Calculated properties

Ti3Sn (Pm-3m) by DFT (PBEsol) => density of states at the Fermi level 1.224 states/eV per atom, mean Fermi speed 2.036 10⁵ m/s
ZrC (P63/mmc), at 10 GPa by r²SCAN+rVV10+SOC => density of states at the Fermi level 0.141 states/eV per atom
LaAgO2 (P-6m2), -4.5% biaxial strain in the (0001) plane by PW91 => density of states at the Fermi level 0.018 states/eV per atom
VGeSi (I4mm) by DFT (r2SCAN) => density of states at the Fermi level 0.392 states/eV per atom, mean Fermi speed 5.389 10⁵ m/s
SnPbGe2 (P-4m2) by DFT (LDA) => density of states at the Fermi level 0.119 states/eV per atom
Cu3CoNi2P3 (Amm2) by DFT (PBEsol) => density of states at the Fermi level 0.526 states/eV per atom
WReTe4 (P-6m2), at 3 GPa by DFT (PBEsol) (remark: doubtful: the k-mesh, or the interpolation on it, may be too coarse) => density of states at the Fermi level 0.670 states/eV per atom
SrEuTi2O6 (Fm-3m), at 12 GPa by WC => density of states at the Fermi level 0.342 states/eV per atom, spin polarisation in the vicinity of the Fermi level 62.35 %, maximum atom-resolved spin moment 6.554 μ_B
SnCuO2 (Cm) by DFT (LDA) => density of states at the Fermi level 0.281 states/eV per atom
BaCaTiNbO6 (P4mm), at 5 GPa by LAK => density of states at the Fermi level 0.216 states/eV per atom
cubic Laves phase TiCo2, +1.5% uniaxial strain along [001] by optB88-vdW => density of states at the Fermi level 1.448 states/eV per atom
Ni6BGa2 (P-62m) by DFT (r2SCAN) => density of states at the Fermi level 0.622 states/eV per atom